Computed values

crystal & symmetry & system & theory & remark & result & lab value \\
\hline
gamma-lanthanum metal & - & - & r²SCAN & - & a-axis length 4.256 angstrom; theoretical density 5.984 g/cm^3; mean nearest-neighbour distance 3.686 angstrom; d$_{min}$(La–any atom) 3.686 angstrom & a = 4.26 Å (high-temperature phase above 887 °C), density = 5.98 g/cm³ (bcc, high-temperature phase) \\
BiInSe$_{2}$Te & - & 2D sheet, -1% in-plane biaxial strain & PBE0@PBE & doubtful & electron affinity χ 4.25 eV & - \\
Zn$_{3}$Se$_{2}$Te & P6$_{3}$mc & - & PBEsol & - & calculated minimum vertical band gap 0.541 eV & - \\
TaNb2C3 & C2/m & C2/m order with 50% unlike pairs & PBE & - & N(E) within ~0.4 eV of E$_{F}$ 0.433 states/eV per atom & - \\
Sr$_{2}$Cl$_{2}$BrI & R3m & ε$_{biax}$ = +1.2% in the (0001) plane & PBEsol & - & electron effective mass m* 0.35 m_e & - \\
TaIrSi$_{2}$ & Pmn2$_{1}$ & ε$_{biax}$ = +3% in the (001) plane & PBE & - & a-axis length 4.250 angstrom; unit cell dimension b 5.770 angstrom; unit-cell edge length c 4.898 angstrom; theoretical density 11.87 g/cm^3; mean nearest-neighbour distance 2.493 angstrom; minimum first-shell distance around Si 2.439 angstrom & - \\
TaWMo$_{3}$As$_{5}$ & P3m1 & - & PET-OMAD-S (machine-learned potential) & - & C$_{44}$ 145.9 GPa & - \\
fluorite TiO2 & Fm-3m & - & HSE03 & - & calculated energy gap 2.37 eV & TiO2 (anatase, I41/amd): band gap = 3.2 eV \\
Mo$_{3}$Ru$_{3}$P$_{2}$ & Pm & - & PET-MAD-S 1.6 (machine-learned potential) & without LO-TO splitting & top zone-centre optical mode 445 cm-1 & - \\
InAl$_{2}$P$_{3}$ & P3m1 & - & PBE & - & volume per atom 22.6 Å3/atom & - \\
PdRuFe4 & Cmme & - & MACE-MPA-0 (machine-learned potential) & - & volume per atom 13.2 Å3/atom & - \\
TaCu & C2/m & - & optB88-vdW & - & E$_{form}$ 0.27 eV per atom & - \\